First-principles data

At the MACE-MPA-0 (machine-learned potential) level, tetragonal Pt2Pd3Cu [No. 123] shows a K0 of 183 GPa.